{"compound": "tetragonal NiAgCu2", "space_group": "No. 119", "system": "uniaxial [110] strain of +2.4%, laterally clamped", "method": "LDA", "density of states N(E) averaged over approximately E_F ± 0.2 eV [states/eV per atom]": 0.464, "average v_F [10⁵ m/s]": 5.751, "energy difference ΔE with respect to the unstrained lattice [meV/atom]": 5.758, "σ (uniaxial, tension positive) [GPa]": 6.068}
{"compound": "TaWTe4", "system": "sheet", "method": "GGA-PBE", "density of states N(E) averaged over approximately E_F ± 0.2 eV [states/eV per atom]": 0.666}
{"compound": "rhombohedral Ta4NbC5", "space_group": "No. 166", "system": "-3% axial strain in the [0001] direction", "method": "TPSS", "density of states N(E) averaged over approximately E_F ± 0.2 eV [states/eV per atom]": 0.350}
{"compound": "orthorhombic Pb2SbVO6", "space_group": "No. 38", "method": "GGA-PBEsol", "density of states N(E) averaged over approximately E_F ± 0.2 eV [states/eV per atom]": 0.300, "spin polarisation near the Fermi level [%]": 83.86, "maximum local spin moment [Bohr magnetons]": 1.371}
{"compound": "orthorhombic TaSiCSn", "space_group": "No. 25", "system": "(001)-plane biaxial strain: -2.4%", "method": "GGA-PBEsol", "density of states N(E) averaged over approximately E_F ± 0.2 eV [states/eV per atom]": 0.454, "average v_F [10⁵ m/s]": 4.526, "⟨σ_∥⟩ (tension positive) [GPa]": -6.524}
{"compound": "orthorhombic MgAlB2C2", "space_group": "No. 25", "method": "revTPSS", "density of states N(E) averaged over approximately E_F ± 0.2 eV [states/eV per atom]": 0.185}
{"compound": "PtMn", "space_group": "R-3m", "method": "r²SCAN", "remark": "not the ground state", "density of states N(E) averaged over approximately E_F ± 0.2 eV [states/eV per atom]": 0.680, "average v_F [10⁵ m/s]": 5.160, "spin polarisation near the Fermi level [%]": -54.62, "G_H [GPa]": 57.91, "Young's modulus (Voigt–Reuss–Hill average) [GPa]": 155.8, "maximum local spin moment [Bohr magnetons]": 3.931, "measured": "PtMn (P4/mmm): ordered moment = 4.3 μB (for Mn, neutron diffraction)"}
{"compound": "rhombohedral In2NP", "space_group": "No. 160", "method": "PBE+D3(BJ)", "density of states N(E) averaged over approximately E_F ± 0.2 eV [states/eV per atom]": 0.122}
{"compound": "hexagonal MoNbS4", "space_group": "No. 187", "system": "(0001)-plane biaxial strain: +1.2%", "method": "LDA", "density of states N(E) averaged over approximately E_F ± 0.2 eV [states/eV per atom]": 0.435, "energy difference ΔE with respect to the unstrained lattice [meV/atom]": 4.015, "⟨σ_∥⟩ (tension positive) [GPa]": 3.164}
{"compound": "trigonal MnCd2ZnO4", "space_group": "No. 156", "method": "GGA-PBEsol", "density of states N(E) averaged over approximately E_F ± 0.2 eV [states/eV per atom]": 0.088, "spin polarisation near the Fermi level [%]": 58.18, "maximum local spin moment [Bohr magnetons]": 4.227}
{"compound": "hexagonal CaCuP", "space_group": "No. 194", "system": "(0001)-plane biaxial strain: +1.5%", "method": "GGA-PBE", "density of states N(E) averaged over approximately E_F ± 0.2 eV [states/eV per atom]": 0.048}
{"compound": "tetragonal MoFeGa", "space_group": "No. 107", "system": "+1.2% axial strain in the [001] direction", "method": "AM05", "remark": "doubtful", "density of states N(E) averaged over approximately E_F ± 0.2 eV [states/eV per atom]": 0.713, "average v_F [10⁵ m/s]": 3.073, "energy difference ΔE with respect to the unstrained lattice [meV/atom]": 0.476, "σ (uniaxial, tension positive) [GPa]": 1.325}
{"compound": "FeCrO4", "system": "2D slab, uniaxial strain ε_yy = -3%, y in-plane and ⊥ shortest lattice vector", "method": "GGA-PBEsol", "density of states N(E) averaged over approximately E_F ± 0.2 eV [states/eV per atom]": 1.101, "spin polarisation near the Fermi level [%]": -22.48, "maximum local spin moment [Bohr magnetons]": 1.912, "energy difference ΔE with respect to the unstrained lattice [meV/atom]": 6.716, "in-plane uniaxial stress (+ tensile, − compressive) [N/m]": -2.940}
{"compound": "TaVN", "space_group": "P3m1", "method": "GGA-PBE", "density of states N(E) averaged over approximately E_F ± 0.2 eV [states/eV per atom]": 0.488, "average v_F [10⁵ m/s]": 4.572, "Drude ħω_p (rms average over x, y and z) [eV]": 4.988, "in-plane Drude plasma frequency [eV]": 4.812, "Drude plasma frequency for light polarized along c [eV]": 5.323, "mean ρ_0 × λ over crystal directions [10⁻¹⁶ Ω m²]": 10.17}
{"compound": "tetragonal BaN2", "space_group": "No. 139", "method": "PBEsol+D3(BJ)", "density of states N(E) averaged over approximately E_F ± 0.2 eV [states/eV per atom]": 0.531, "average v_F [10⁵ m/s]": 5.799}
{"compound": "trigonal HgCoOSe", "space_group": "No. 156", "method": "GGA-PBE", "remark": "not the ground state", "density of states N(E) averaged over approximately E_F ± 0.2 eV [states/eV per atom]": 0.747, "average v_F [10⁵ m/s]": 3.923, "spin polarisation near the Fermi level [%]": 0.43, "maximum local spin moment [Bohr magnetons]": 1.745}